First-principles data

| crystal | space group | case | theory | computed lowest direct bandgap [eV] |
|---|---|---|---|---|
| rhombohedral NaO2Y | R-3m | (11-20) surface plane, 6.8 Å film | HSE06@PBE | 4.035 |
| orthorhombic AlNa3P2 | Ibam | - | PBEsol | 1.562 |
| wurtzite CGe | P6_3mc | (10-10) surface plane, 14.1 Å film, hydrogen-capped | PBE+D3(BJ) | 2.519 |
| Mg2CdZn2S5 | R3m | (11-20) surface, 5.9 Å film | HSEsol | 3.611 |